Simulation summary

Compound  Symmetry  Case  Theory  Remark  Result  observed
Mg3Pd2Ag3  P-62m  -  DFT-r2SCAN  -  ΔHf -0.36 eV per atom  -
SrY2Te4  Cmcm  (010) surface, 14.2 Å film  PET-OMat-S (machine-learned potential)  -  surface energy 0.81 J m⁻²  -
Mn2As(110) slab  F-43m  d_slab = 3.9 Å  DFT (LDA)  doubtful  workfunction 4.68 eV  -
alpha-CsReO4  I41/amd  -  DFT-PBEsol  -  ΔHf -1.86 eV per atom  CsReO4 (Pnma): formation enthalpy -1076 kJ/mol (298 K)
SrTl3(111) slab  Pm-3m  d_slab = 16.9 Å  r²SCAN+SOC  -  calculated VBM–CBM gap 0.00 eV  -
Cu4P4As3N5  P1  -  DFT-PBEsol  -  ΔHf 0.03 eV per atom  -
TiNb3C2N2(100) slab  I4/mmm  d_slab = 8.8 Å  optB88-vdW  doubtful: it includes the strain energy of another functional's geometry  surface energy 1.73 J m⁻²  -
In2ZrBr6  R-3  -  r²SCAN+rVV10  doubtful  hole eff. mass (directional harmonic avg.) 0.966 m_0  -
CdHgSSe  P3m1  -  DFT (LDA)  -  ΔHf -0.44 eV per atom  -
Ga2Al5P7  Imm2  Si substituting for Ga, 1 in 4  DFT-PBEsol  -  calculated largest energy gap near the Fermi level 1.152 eV; calculated gap between the highest occupied and lowest unoccupied levels 0.000 eV  -
AgNCO  P21/m  As substituting for N, 1 in 8  r²SCAN+D3(BJ)  -  lattice parameter along the a axis 3.476 Å; lattice constant b 6.181 Å; c-axis lattice parameter 5.655 Å; average nearest-neighbor distance at the doped site 1.797 Å; lattice volume change on a per-atom basis 6.672 %  -
ordered In0.2Ga0.8As0.8Sb0.2(010) slab  Cm  d_slab = 4.1 Å  DFT-r2SCAN  -  conduction band minimum below the vacuum level 3.65 eV  -